1. SrMnCl5 in #15: r2SCAN+U+rVV10 cell volume per atom 26.6 Å3/atom
2. La4ZnGa3 in #139: r²SCAN cell volume per atom 26.9 Å3/atom
3. BaYAl in #63: r2SCAN+rVV10 cell volume per atom 37.6 Å3/atom
4. CaSnS3 in #148: r²SCAN cell volume per atom 24.0 Å3/atom
5. SrMg6Ge2 in P4/mmm: r²SCAN cell volume per atom 23.1 Å3/atom
6. CaAg2Al in Pnma: r²SCAN cell volume per atom 21.1 Å3/atom
7. TaVPt2 in #65: r²SCAN cell volume per atom 15.3 Å3/atom
8. Zr3Pd2CuZn3 in #189: r²SCAN cell volume per atom 16.9 Å3/atom
9. CaMg6Ag4 in #187: r²SCAN cell volume per atom 21.5 Å3/atom
10. NbV2Rh in #40: r²SCAN cell volume per atom 14.7 Å3/atom
11. Au8InSi2 in #12: r²SCAN cell volume per atom 18.5 Å3/atom
12. BiMg30FeO32 in #123: r2SCAN+U cell volume per atom 9.7 Å3/atom
13. MgMoRu2 in #123: r²SCAN cell volume per atom 14.8 Å3/atom
14. HfTa2Rh5 in Pbam: r²SCAN cell volume per atom 15.6 Å3/atom
15. ScNb2Si2 in #127: r²SCAN cell volume per atom 16.4 Å3/atom
16. Sc2Pt9Ga in #123: r²SCAN cell volume per atom 15.5 Å3/atom